Simulation summary

- AsNb₂P (Imm2, No. 44): r²SCAN (remark: doubtful: the average over energy may be far from the value at the Fermi level itself, and can even change the other way) density of states within about 0.4 eV of the Fermi level 0.249 states/eV per atom
- SnCuPF (P4/mmm): AM05 elastic constant C33 302.6 GPa, elastic constant C44 20.93 GPa, Poisson's ratio (Hill average) 0.285